Simulation summary

Task: estimate the r2SCAN+D3(BJ) result for LiRhF4 (space group Cmmm) (remark: doubtful).
Answer: hole eff. mass (directional harmonic avg.) 4.066 m0

Q: What does rMS-RPBEl give for TiMoZn4 (space group F-43m)?
A: The density of states within about 0.2 eV of the Fermi energy is 0.485 states/eV per atom.

Task: estimate the r²SCAN result for TaGe (space group I4_1md).
Answer: atomic volume 17.8 Å³ per atom

Q: What does r²SCAN give for La2Zr2O5Te2 (space group I4/mmm) (under 12 GPa)?
A: The atomic volume is 18.5 Å³ per atom.

Q: What does LDA give for CdI2-type nickel dioxide (remark: doubtful: it relaxed to a cell whose proportions differ from the given one's by over 8%)?
A: The atomic volume is 9.3 Å³ per atom.

Task: estimate the PBEsol result for PtAu2Al (space group I4/mcm).
Answer: density of states within about 0.4 eV of the Fermi energy 0.398 states/eV per atom

Task: estimate the r2SCAN+rVV10 result for Ge2BiNbO6 (space group R3) (remark: without LO-TO splitting).
Answer: ω_max(Γ) 707 1/cm

Task: estimate the TM result for CoPt8 (space group I4/mmm) (+0.75% (001) biaxial strain).
Answer: magnetic moment per atom 0.40 μB per atom